amorphous 2:1:1 indium-gallium-zinc oxide, Zn atom (bonded to 4 O; 3.46 Å from the defect) at an O vacancy holding two H (charge 0; as two H on metals; the missing O was bonded to 1 In, 1 Ga and 2 Zn; nearest metals In at 1.9 Å, Ga at 2.0 Å, Zn at 2.1 Å, Zn at 2.2 Å and Zn at 3.6 Å) by r²SCAN (remark: not checked against measurements; a learned potential made the glass; with the core hole its sign may differ) => initial-state Zn 1s binding-energy shift (relative to its element's mean in the defect-free film) -0.03 eV, initial-state Zn 1s binding-energy shift (relative to the same atom without the defect) -0.04 eV